Task: estimate the vdW-DF3-opt2 result for CH₃Cl (Cmc2₁) (at 1.5 GPa).
Answer: average volume per atom 10 Å^3/atom